DFT results

According to GW (G0W0@r2SCAN), BaCaTi2O6 (Pmm2) (+1.2% biaxial strain in the (100) plane) has a computed band gap Eg of 4.16 eV.
According to rev-vdW-DF2, STe7V2W2 (P3m1) ((0001) biaxial strain, ε∥ = +2%, ε⊥ = 0) has a magnetization M of 0.15 μ_B/atom.